{"compound": "V2WS4Se2", "space_group": "P-6m2", "method": "HSE06+D3(BJ)", "calculated bandgap energy [eV]": 0.00}